## monoclinic lithium cerium iron hydride (Li₂CeFeH₈) (P2/m, #10)
DFT-r2SCAN results
colour parameter L*: 50
a* value: 3
CIE 1976 b* coordinate: -5
colour coordinate C* (CIELAB): 5

## rhombohedral V₂CTe₂ (R3̄m, #166)
r2SCAN+rVV10 results
colour parameter L*: 72
a* value: 12
CIE 1976 b* coordinate: -4
colour coordinate C* (CIELAB): 13

## cubic intermetallic Y₄PtAl (F4̄3m, #216)
DFT-r2SCAN results
colour parameter L*: 79
a* value: -4
CIE 1976 b* coordinate: -1
colour coordinate C* (CIELAB): 4

## tetragonal intermetallic Ba₅Au₄Zn (P4/mmm, #123)
DFT-r2SCAN results
colour parameter L*: 71
a* value: -2
CIE 1976 b* coordinate: 8
colour coordinate C* (CIELAB): 8